Calculated properties

a-SiO2 (4.1 F/nm²), etch step (*O)SiF3 + *Si-F → *O-*Si + SiF4(g), where the two that stay were already bonded before the step (SiF4 leaving, with a neighbour's F; once the site has reacted with 1 HF), surface Si with pre-reaction bonds to F of 1.56, 1.57 and 1.57 Å and to O of 1.61 Å, of which the 1.61 Å one breaks, lateral cell area 1.45 nm² / r²SCAN+rVV10 (remark: one patch of a glass that a learned potential made; one site of one small amorphous model; the saddle covers only part of the step; the saddle may be that of another motion; the surface is metastable, as it has a lower form) / zero-point contribution to the activation barrier: -0.04 eV